First-principles data

a single Au adatom on TiN(111), with a full layer of F in the places of the next N
functional: r²SCAN+rVV10
remark: an idealized termination
d_min(adatom–F) at the saddle point of the lowest-energy hopping path: 2.58 Å
perpendicular height at the transition state for the most favourable hop, referenced to the clean surface's highest atom: 1.68 Å
q_Bader(TS), lowest-barrier hop: -0.40 e
magnitude of the Hirshfeld atomic spin population N↑ − N↓ of the adatom at the easiest hop's saddle point: 0.00 μ_B